DFT results

Crystal & Symmetry & Method & Result \\
\hline
KZn2Cl5 & P21/m & r2SCAN+rVV10 & energy offset between the first and second valence bands 0.00 eV \\
Rh$_{2}$AuAl & P4/mmm & r2SCAN & absorption cross section per unit volume of a small sphere in water from 400 to 700 nm 16 μm²/μm³; absorption cross section per unit volume of a small sphere in water from 700 to 1350 nm 5.6 μm²/μm³ \\
La8CN3 & C2/m & r2SCAN+rVV10 & EFG V$_{zz}$ (C) 0.12 ×10²¹ V/m²; EFG asymmetry parameter η at the C site 0.40 \\
TiTa$_{6}$Nb$_{2}$ & P$\bar{3}$m1 & r2SCAN & 11 component of the elastic stiffness tensor in Voigt notation 249 GPa; 12 component of the elastic stiffness tensor in Voigt notation 159 GPa; 13 component of the elastic stiffness tensor in Voigt notation 147 GPa; 33 component of the elastic stiffness tensor in Voigt notation 263 GPa; 44 component of the elastic stiffness tensor in Voigt notation 52.3 GPa; 14 component of the elastic stiffness tensor in Voigt notation -5.1 GPa \\
LaYRu & P$\bar{6}$2m & r2SCAN & mean interband ε″ (800–2500 nm) 42 \\
MgFe$_{4}$Pt$_{5}$ & P4/mmm & r2SCAN & J$_{s}$ 1.18 T; spin polarization ratio at the Fermi level -55 % \\
WMnB & Pnma & r2SCAN & incompressibility 307 GPa \\
trimeric TcOF$_{4}$ & - & r2SCAN+rVV10 & mean Tc spin moment together with the spin it induces in its surroundings 1 Bohr magnetons \\
CsLiMnCl4 & P21/m & r2SCAN+U+rVV10 & max. atomic-sphere spin moment m$_{s}$ 4.32 Bohr magnetons \\
SrB12H12 & P31c & r2SCAN & avg. Bader charge (Sr) 1.65 e; avg. Bader charge (B) 0.50 e; avg. Bader charge (H) -0.64 e \\
ScPdPt & P6$_{3}$/mmc & r2SCAN & EFG V$_{zz}$ (Sc) 2.07 ×10²¹ V/m²; EFG asymmetry parameter η at the Sc site 0.00; modulus of the scandium nuclear quadrupole coupling e²Qq/h 11.0 MHz; highest Sc NQR frequency 2.36 MHz; EFG V$_{zz}$ (Pd) 5.49 ×10²¹ V/m²; EFG asymmetry parameter η at the Pd site 0.00 \\
half-Heusler YNiSb & - & r2SCAN & Sb 5p orbital occupancy per atom 3.8; barycentre of the filled part of the Sb 5p band referenced to the valence band edge E$_{v}$ -3.26 eV \\